First-principles data

According to MACE-MPA-0 (machine-learned potential), orthorhombic Ag-Au-Pb compound AgAu₂Pb (Cmc2₁) (under biaxial strain of -1.5% in the (100) plane) has a volume of 22 Å3/atom.

According to DFT (r2SCAN), rhombohedral Ge₅Si₅C₄ (R3m) has a volume of 15 Å3/atom.